First-principles data

1. Ba₂AlSbAs in P2₁/m: r²SCAN+rVV10 colour CIELAB (L*) 61, colour CIELAB (a*) 0.00, colour CIELAB (b*) -5, colour CIELAB (C*) 5
2. La₃PTe₂ in Immm: r²SCAN+rVV10 colour CIELAB (L*) 53, colour CIELAB (a*) -7, colour CIELAB (b*) -9, colour CIELAB (C*) 11
3. SrNi₄B in P6/mmm: DFT-r2SCAN colour CIELAB (L*) 79, colour CIELAB (a*) 0.00, colour CIELAB (b*) 3, colour CIELAB (C*) 3
4. Ta₂MoCr in P4/mmm: DFT-r2SCAN colour CIELAB (L*) 77, colour CIELAB (a*) 0.00, colour CIELAB (b*) -1, colour CIELAB (C*) 1
5. Sr3Ca3Au4 in Amm2: DFT-r2SCAN colour CIELAB (L*) 86, colour CIELAB (a*) 0.00, colour CIELAB (b*) 6, colour CIELAB (C*) 6
6. Sc₂TiB₆ in P6/mmm: DFT-r2SCAN colour CIELAB (L*) 73, colour CIELAB (a*) -6, colour CIELAB (b*) 1, colour CIELAB (C*) 6
7. Sc₃Ni₇B₂ in R3̄m: DFT-r2SCAN colour CIELAB (L*) 81, colour CIELAB (a*) 0.00, colour CIELAB (b*) 8, colour CIELAB (C*) 8
8. Sc₃MgGa₂ in P3̄m1: DFT-r2SCAN colour CIELAB (L*) 80, colour CIELAB (a*) 0.00, colour CIELAB (b*) 1, colour CIELAB (C*) 1